- the aqueous cleavage of the Ge-O bond of GeF3-OSiH3 (a cluster model of SiGe's oxide) by HF with H3O⁺, 3 further explicit waters, etchant at 1 mol/L, its parts already together, associative path: PBE0-D3(BJ)/SMD//B3LYP-D4 (remark: this method missed its lab check; the change with temperature is unreliable; rough, as its top isn't a saddle) log10 of the Eyring rate per bond in s⁻¹ (80 °C, 1 mol/L of preassociated etchant) 5.5
- antipolar o-Hf0.5Zr0.5O2 (Pbca) with Si substituted at 6.25% of the cation sites, clamped to the polar phase's (001) plane at +1% biaxial strain, in its own lowest orientation, one quasi-random Hf15Zr15Si2O64 cell: HSE06 on r2SCAN+rVV10 geometries (remark: not checked against measurements) energy relative to the monoclinic film 111.9 meV per formula unit
- the reaction Ir(CH2CHCH2)3* + H* → Ir(CH2CHCH2)2* + CH3CHCH2* on Al/Ir-terminated IrAl(110): rev-vdW-DF2 (remark: this method missed its lab check; only an estimate, as no saddle converged) activation barrier from the separately adsorbed reactants 0.94 eV
- low-density amorphous InGaZnO4 (5.53 g/cm³), O atom (bonded to 3 In and 1 Zn; 3.05 Å from the defect) at interstitial H (charge +1; as a hydroxyl; nearest metals In at 2.6 Å, In at 2.7 Å, Zn at 2.8 Å, Zn at 3.0 Å and In at 3.1 Å): LAK on r2SCAN geometries (remark: such values missed their lab check; a learned potential made the glass) quadrupole coupling C_Q of ¹⁷O -1.82 MHz
- half-Heusler SnCuMg: r2SCAN with spin–orbit coupling (remark: not checked against measurements) squared Drude plasma energy 48.5 eV²
- Si32P4O74 model of phosphosilicate glass with one phosphorus atom per eight silicon atoms, one HF molecule, at one cell's bottleneck, in a ring of 7 Si and 7 O atoms, centred 2.52 Å from the nearest atom of the undisturbed glass, closest contact H to O 1.80 Å: rev-vdW-DF2 on r2SCAN+rVV10 geometries (remark: not checked against measurements; the glass is a bond-switching model) barrier to permeation (highest point of the easiest path through the glass, relative to the free gas) -0.18 eV, barrier to diffusion (highest point of the easiest path through the glass, relative to the lowest site) 0.50 eV
- isolated B⁰–I⁰ atom pair, lowest electronic state found, relative to the separate atoms: scalar-relativistic LDA (remark: not checked against measurements) interaction energy (1.8 Å apart) -3.572 eV, interaction energy (2 Å apart) -4.498 eV
- TaNCl2 adsorbed on the N-terminated (10-11) surface of ε-TaN: rev-vdW-DF2 (remark: this method missed its lab check; some starts fell apart, so it may be short-lived) formation energy (against Ta(s), HCl(g), NH3(g) and H2(g)) -5.42 eV
- polar orthorhombic (Pca21) Hf0.25Zr0.75O2 with uncompensated vacancies on 1.56% of the O sites, stress-free, one quasi-random Zr24Hf8O63 cell: r2SCAN+rVV10 mean Born effective charge of Hf 5.31 e, mean Born effective charge of Zr 5.28 e, mean Born effective charge of O -2.69 e
- gaseous Al(NH2)2, name: diamidoaluminium: binary-encounter-Bethe (BEB) theory on Hartree-Fock orbitals with an ωB97M-V threshold (remark: not checked against measurements) total electron-impact ionization cross section at 50 eV 8.13 Å², total electron-impact ionization cross section at 70 eV 8.39 Å², total electron-impact ionization cross section at 100 eV 8.02 Å², total electron-impact ionization cross section at 200 eV 6.23 Å², total electron-impact ionization cross section at 500 eV 3.60 Å², total electron-impact ionization cross section at 1000 eV 2.17 Å²
- ion-pair production in the gas phase (e + MoOCl → MoO⁺ + Cl⁻ + e): CCSD(T)//ωB97X-D3(BJ) (remark: not checked against measurements; some of this molecule's thresholds have a large triples correction; a ground state's spin is unsure) thermochemical threshold energy at 0 K 8.64 eV
- elementary step CF2O* + * → CFO* + F* on Rh(211): rev-vdW-DF2 C-F distance in the transition state (breaking bond) 1.64 Å, magnitude of the transition state's imaginary frequency (rigid slab) 207 cm-1, net Bader charge on the adsorbate in the transition state -0.72 e, zero-point correction to the forward barrier -0.04 eV